Simulation summary

## TiSb₂ (I4/mcm)
DFT (r2SCAN) results
formation energy from the elements: -0.42 eV per atom

## BaSrNiWO6 (F-43m)
r²SCAN+U results
highest magnetic moment on any atom: 1.72 μ_B
magnetization: 0.00 T
energy gain of the FM state over the most stable alternative spin configuration: -13 meV per magnetic atom